Simulation summary

[r2SCAN+rVV10] InMg2LiSe4 (Pmn21): nearest neighbours (Li–Se) = 2.53 Å, nearest neighbours (Mg–Se) = 2.56 Å, nearest neighbours (In–Se) = 2.59 Å